Calculated properties

We ran DD-RSH-CAM with spin-orbit coupling on Pb$_{2}$InBr$_{5}$ [I4/mcm] and found that its offset of the lowest direct gap above the band gap calculated with DD-RSH-CAM is 0.07 eV. We ran DD-RSH-CAM with spin-orbit coupling on Hg$_{2}$TeBr$_{6}$ [P1] and found that its offset of the lowest direct gap above the band gap calculated with DD-RSH-CAM is 0.09 eV.